Simulation summary

According to SevenNet-0 (machine-learned potential), Fe3Co2Pd (P-3m1, #164) has a G_VRH of 52.12 GPa, a VRH-averaged elastic modulus E of 139.5 GPa, an elastic stiffness constant C11 of 227.8 GPa, an elastic stiffness constant C12 of 108.4 GPa, an elastic stiffness constant C13 of 76.60 GPa and an elastic stiffness constant C33 of 319.9 GPa. At the r2SCAN meta-GGA level, AlP (F-43m, #216) (on the lattice of AlAs) shows a G_VRH of 48.57 GPa, a VRH-averaged elastic modulus E of 113.0 GPa, an elastic stiffness constant C11 of 104.3 GPa, an elastic stiffness constant C12 of 31.56 GPa and an elastic stiffness constant C44 of 58.95 GPa. At the MACE-MPA-0 (machine-learned potential) level, KBiO2 (R-3m, #166) shows a G_VRH of 34.23 GPa, a VRH-averaged elastic modulus E of 87.73 GPa, an elastic stiffness constant C11 of 128.0 GPa, an elastic stiffness constant C12 of 45.38 GPa, an elastic stiffness constant C13 of 37.99 GPa and an elastic stiffness constant C33 of 106.8 GPa. According to DFT (PBEsol), In4AsSb3 (P-4m2, #115) has a G_VRH of 21.55 GPa, a VRH-averaged elastic modulus E of 55.84 GPa, an elastic stiffness constant C11 of 78.78 GPa, an elastic stiffness constant C12 of 22.20 GPa, an elastic stiffness constant C13 of 35.86 GPa and an elastic stiffness constant C33 of 64.12 GPa. According to PET-OMAD-S+D3(BJ) (machine-learned potential), In5Al2NAs6 (Imm2) has a G_VRH of 29.24 GPa, a VRH-averaged elastic modulus E of 77.01 GPa, a ν_H of 0.317, a Vickers hardness (empirical model) of 4.415 GPa, a longitudinal acoustic velocity (polycrystalline average) of 4.477 km/s and a S-wave velocity of the polycrystalline material of 2.318 km/s. At the PET-MAD-S 1.6 (machine-learned potential) level, Pb2Pd3Al (R-3m, #166) shows a G_VRH of 22.29 GPa, a VRH-averaged elastic modulus E of 62.46 GPa, an elastic stiffness constant C11 of 140.6 GPa, an elastic stiffness constant C12 of 78.86 GPa, an elastic stiffness constant C13 of 82.63 GPa and an elastic stiffness constant C33 of 184.2 GPa. At the MACE-MPA-0 (machine-learned potential) level, Hf4Zr3Sn (Pmm2) shows a G_VRH of 35.89 GPa and a VRH-averaged elastic modulus E of 96.00 GPa. At the MEAM (force field) level, MnFe2Ni9 (P-3m1) shows a G_VRH of 82.37 GPa, a VRH-averaged elastic modulus E of 214.7 GPa, an elastic stiffness constant C11 of 303.9 GPa, an elastic stiffness constant C12 of 126.0 GPa, an elastic stiffness constant C13 of 113.1 GPa and an elastic stiffness constant C33 of 321.4 GPa.